DFT results

## SnCe3La3Mg (space group P-4m2), +2% (110) biaxial strain
DFT (PBEsol) results
density of states within about 0.2 eV of the Fermi energy: 2.949 states/eV per atom
near-EF spin polarization: 42.18 %
maximum local spin moment: 0.851 Bohr magnetons
total energy per atom referenced to zero strain: 5.864 meV atom⁻¹
average in-plane stress (tensile positive): 1.667 GPa

## AlY (space group Cmcm)
hybrid DFT (HSE06) results
remark: doubtful: it relaxed to a cell whose proportions differ from the given one's by over 8%
density of states within about 0.2 eV of the Fermi energy: 0.774 states/eV per atom
mean Fermi speed: 3.844 10⁵ m/s
arithmetic mean of the Voigt and Reuss shear moduli: 23.26 GPa
VRH Young's modulus: 57.96 GPa
Poisson's ratio νH in the Hill approximation: 0.246
vL (polycrystal): 4.231 km s⁻¹

## FeTiTa4 (space group C2/m)
DFT (PBEsol) results
density of states within about 0.2 eV of the Fermi energy: 1.071 states/eV per atom
maximum local spin moment: 0.272 Bohr magnetons

## V6CrMn (space group Cmmm)
OFR2 results
density of states within about 0.2 eV of the Fermi energy: 1.144 states/eV per atom

## Fe2YSrO5 (space group P4/mmm)
DFT (r2SCAN) results
density of states within about 0.2 eV of the Fermi energy: 0.225 states/eV per atom
near-EF spin polarization: -59.76 %
maximum local spin moment: 3.656 Bohr magnetons

## Ga2In2BAs5 (space group R3m)
WC results
density of states within about 0.2 eV of the Fermi energy: 0.035 states/eV per atom

## Cu5Co (space group P2/m)
DFT (PBEsol) results
density of states within about 0.2 eV of the Fermi energy: 0.564 states/eV per atom
near-EF spin polarization: -39.77 %
arithmetic mean of the Voigt and Reuss shear moduli: 69.55 GPa
VRH Young's modulus: 184.7 GPa
maximum local spin moment: 1.359 Bohr magnetons
Poisson's ratio νH in the Hill approximation: 0.328

## Pb3Ni2IrLa3 (space group P-62m), -2.25% biaxial (0001) strain at constant perpendicular cell length
r2SCAN-L results
density of states within about 0.2 eV of the Fermi energy: 0.467 states/eV per atom

## Pd4CoFe5 (space group Cmmm)
DFT (r2SCAN) results
density of states within about 0.2 eV of the Fermi energy: 0.658 states/eV per atom
near-EF spin polarization: -63.26 %
maximum local spin moment: 3.163 Bohr magnetons

## VTaHf2Ge2 (space group Immm)
TPSS results
density of states within about 0.2 eV of the Fermi energy: 0.451 states/eV per atom

## Ga2Rh2ZrHfMg2 (space group P-4m2)
DFT (r2SCAN) results
density of states within about 0.2 eV of the Fermi energy: 0.501 states/eV per atom

## AgCuCo6 (space group Pmm2), pressurized to 10 GPa
DFT (r2SCAN) results
density of states within about 0.2 eV of the Fermi energy: 0.658 states/eV per atom
near-EF spin polarization: -58.79 %
maximum local spin moment: 2.000 Bohr magnetons

## FeZr2Hf4As2 (space group Amm2), ε_[010] = -3%, uniaxial
hybrid DFT (HSE06) results
density of states within about 0.2 eV of the Fermi energy: 0.535 states/eV per atom
total energy per atom referenced to zero strain: 10.71 meV atom⁻¹
stress along the uniaxial loading direction (positive for tension): -6.062 GPa

## GaZr6P2 (space group P-62m), +3% (0001) biaxial strain
LDA+SOC results
density of states within about 0.2 eV of the Fermi energy: 0.389 states/eV per atom
total energy per atom referenced to zero strain: 25.82 meV atom⁻¹
average in-plane stress (tensile positive): 7.202 GPa

## PdRhAs (space group P4/nmm), ε_[100] = +0.8%, uniaxial
DFT-LDA results
density of states within about 0.2 eV of the Fermi energy: 0.143 states/eV per atom
total energy per atom referenced to zero strain: 0.434 meV atom⁻¹
stress along the uniaxial loading direction (positive for tension): 1.189 GPa

## AlMoTiC (space group P-3m1)
DFT (r2SCAN) results
density of states within about 0.2 eV of the Fermi energy: 0.286 states/eV per atom